First-principles data

HSE06-D3(BJ)//r2SCAN+rVV10 with a CCSD(T) cluster correction predicts that the reaction O-H* + GeCl4 + H2O → O-GeCl3* + HCl + H2O (first ligand exchange) on low-cristobalite SiO2(101) carrying 4.9 single (Q³) SiOH groups per 100 Å² (periodic cell with a 1.63 nm² cross section) (remark: r2SCAN+rVV10 missed its lab check on barriers; a higher saddle may lie on the way; a lower path may exist) has an activation energy from the adsorbed state of 0.94 eV, a barrier height measured from the separated reactants of -0.32 eV, a ΔE‡_rev (from an intermediate) of 0.41 eV and an overall barrier for reaction and desorption, taken as the largest uphill energy difference from any earlier to any later state of 1.14 eV.
ωB97M-V//r2SCAN+rVV10 predicts that the reaction N-Si(SiCl3)Cl2* + N2H4 → N-Si(SiCl3)Cl(NHNH2)* + HCl (co-reactant's ligand exchange; following N-H* + Si2Cl6 → N-Si(SiCl3)Cl2* + HCl; the grafted Si is bonded to one NH of the surface; SiCl3 = trichlorosilyl) on β-Si3N4(0001) surface with 6.0 NH2/nm² and 6.0 NH/nm² (1.50 nm² slab cell) (remark: r2SCAN+rVV10 missed its lab check on barriers; a higher saddle may lie on the way) has an activation energy from the adsorbed state of 0.88 eV, an ETS − E(separated reactants) of 0.12 eV, a backward barrier from the adsorbed products of 0.72 eV and an energetic span of the reaction path, desorption included (largest rise from any state to a later one) of 1.07 eV.
RPBE//r2SCAN+rVV10 predicts that the etch step (*Ge)2Ge(OH)2 + H2O(g) + H2O(g) → (*Ge)Ge(OH)3 + *GeH + H2O(g) (H2O breaking the Ge-Ge back bond, with a second H2O as the proton's relay; once the site has reacted with 1 H2O) on H-terminated Ge(100)-(2×1) (one H per dimer atom) (periodic slab with a lateral area of 1.28 nm²) (remark: r2SCAN+rVV10 missed its lab check on barriers) has an activation energy from the adsorbed state of 2.36 eV, an energy of the transition state with respect to the infinitely separated reactants of 1.96 eV and a backward barrier from the surface-bound products of 1.24 eV.